Simulation summary

When a neutral K-site vacancy (next to 1 Cl and 5 H) in orthorhombic K$_4$H$_3$Cl (Cmmm, no. 65) (supercell of 48 atoms) is calculated with r²SCAN, the average outward relaxation of the first-neighbor shell around the defect is 0.239 Å and the largest displacement of a host atom is 0.362 Å.

We ran r²SCAN on a neutral Cu-site vacancy (site 2 of 3) in tetragonal La$_2$Cu$_4$AlSn$_3$ (P$\bar{4}$m2, no. 115) (supercell of 30 atoms) and found that its average outward relaxation of the first-neighbor shell around the defect is -0.130 Å and its largest displacement of a host atom is 0.134 Å.

When a neutral O-site vacancy (site 3 of 4) in monoclinic Be$_2$La$_2$O$_5$ (C2/c, no. 15) (supercell of 36 atoms) is calculated with HSE06, the average outward relaxation of the first-neighbor shell around the defect is 0.011 Å and the largest displacement of a host atom is 0.048 Å.

When a neutral W-site vacancy (next to 4 Se and 2 Te) in monoclinic Ta$_2$W$_2$Se$_7$Te (Pm, no. 6) (supercell of 24 atoms) is calculated with r²SCAN+rVV10, the average outward relaxation of the first-neighbor shell around the defect is 0.043 Å and the largest displacement of a host atom is 0.344 Å.

When a neutral Tl-site vacancy in tetragonal KTlCl$_2$ (P4/mmm, no. 123) (supercell of 32 atoms) is calculated with r²SCAN, the average outward relaxation of the first-neighbor shell around the defect is 0.080 Å and the largest displacement of a host atom is 0.305 Å.

When a neutral As-on-Mg antisite in Mg2Ir5B2As (P4/mbm) (40-atom cell) is calculated with r²SCAN, the average outward relaxation of the first-neighbor shell around the defect is 0.013 Å and the largest displacement of a host atom is 0.116 Å.

We ran r²SCAN on a neutral Co-site vacancy in hexagonal FrCoBr$_3$ (P6$_3$/mmc, no. 194) (supercell of 30 atoms) and found that its average outward relaxation of the first-neighbor shell around the defect is 0.166 Å and its largest displacement of a host atom is 0.290 Å.

We ran r²SCAN on a neutral N-site vacancy in hexagonal Hf$_4$SnAsN$_2$ (P$\bar{6}$m2, no. 187) (supercell of 32 atoms) and found that its average outward relaxation of the first-neighbor shell around the defect is 0.016 Å and its largest displacement of a host atom is 0.030 Å.